Simulation summary

Compound & Symmetry & System & Method & Remark & Result \\
\hline
ordered MoReS3.5Se0.5 & Pm & neutral Mo vacancy (next to 5 S and 1 Se), 24-atom supercell, elemental reference states & HSE06+D3(BJ) & doubtful: it includes the strain energy of another functional's geometry & E_form 4.98 eV \\
InAl3GaSb5 & Cm & - & r2SCANh & doubtful & k (589 nm) 0.242 \\
AlGaSe3 & Cc & - & PET-MAD-S 1.6 (machine-learned potential) & - & atomic volume 27.9 A^3/atom \\
LaAu2ZnAl & F222 & - & DFT-LDA & - & near-Fermi-level density of states (DOS, window half-width ≈ 0.4 eV) 0.635 states/eV per atom \\
Hf5In2 (100) & C2/m & 12.6 Å thick film & HSE & doubtful: it includes the strain energy of another functional's geometry & surface energy per unit area 2.01 J/m^2 \\
PtPd2Te3Se3 & R3 & nanosheet, N = 4 layers & vdW-DF3-opt1 & - & near-Fermi-level density of states (DOS, window half-width ≈ 0.2 eV) 0.402 states/eV per atom \\
CaZnIn5 & P4/mmm & Hf substituting for Ca, 1 in 4 & r²SCAN & - & near-Fermi-level density of states (DOS, window half-width ≈ 0.4 eV) 0.371 states/eV per atom \\
V4C2PS & P-6m2 & - & r²SCAN & - & near-Fermi-level density of states (DOS, window half-width ≈ 0.4 eV) 0.579 states/eV per atom \\
BaPd2Ga (11-20) & P63/mmc & 8.8 Å thick film & r2SCAN+SOC & - & near-Fermi-level density of states (DOS, window half-width ≈ 0.2 eV) 0.505 states/eV per atom \\
TiPd2 & I4/mmm & substitutional Li impurity at the Pd site, 1 of 18 replaced & r²SCAN & - & near-Fermi-level density of states (DOS, window half-width ≈ 0.4 eV) 0.579 states/eV per atom \\
WZn6 & Fm-3m & Mo substituting for W, 1 in 4 & HSE & - & near-Fermi-level density of states (DOS, window half-width ≈ 0.4 eV) 0.451 states/eV per atom \\
Na2ZrCl6 & R-3 & nanosheet, N = 3 layers & HSEsol & doubtful & electron effective mass m* 2.36 m0 \\